Calculated properties

We ran r²SCAN on a neutral Sc vacancy defect (VSc) (3-fold site) in trigonal Sc₃C₂ (space group P-3m1, #164) (35 atoms per supercell) and found that its mean outward relaxation of the nearest neighbours around the defect is 0.204 angstrom and its largest host-atom relaxation distance is 0.206 angstrom.
When orthorhombic ZnCa₂O₃ (space group Immm, #71) is calculated with rigid-ion Morse (force field), the bulk modulus B is 128 GPa.
We ran GGA-PBEsol on Bi substituting for Ta (site 1 of 4) in Ta5Nb2MoC8 (space group C2/m) (1 in 10) and found that its density of electronic states g(E) within roughly 0.4 eV on either side of the Fermi level is 0.349 states/eV per atom.
When tetragonal Ni₂Co₅Fe₂Si(110) (space group P4/mmm, #123) (slab thickness = 5.2 Å) is calculated with GGA-PBEsol, the density of electronic states g(E) within roughly 0.2 eV on either side of the Fermi level is 1.247 states/eV per atom, the degree of spin polarisation around E_F is -62.36 % and the largest local magnetic moment (spin contribution) is 2.831 μ_B.
We ran HSE on trigonal Ga₂Ir₂ScMg(11-20) (space group P-3m1, #164) (slab thickness = 8.7 Å) (remark: doubtful: it includes the strain energy of another functional's geometry) and found that its γ_surf is 1.71 J m⁻².
When orthorhombic ordered CdTe₀.₅Se₀.₅ (space group Pmc2₁, #26) is calculated with HSE, the electron effective mass m* is 0.10 m₀.
When neutral interstitial Ru (Ruᵢ) in tetragonal RuBa₂N₂ (space group I4/mmm, #139) (25-atom simulation cell, with respect to the elemental phases) is calculated with vdW-DF-cx (remark: doubtful: it includes the strain energy of another functional's geometry), the defect formation enthalpy ΔH_f is 2.63 eV.
We ran r²SCAN on Pt-site Ga (GaPt) (site 1 of 2) in orthorhombic AlPt₂ (space group Pnma, #62) (site fraction 1/16) and found that its lattice parameter along the a axis is 5.368 angstrom, its cell parameter along the b axis is 4.074 angstrom, its length of lattice vector c is 8.029 angstrom, its average of the 13 shortest interatomic distances from the doping site is 2.814 angstrom and its volume change per atom is 0.288 %.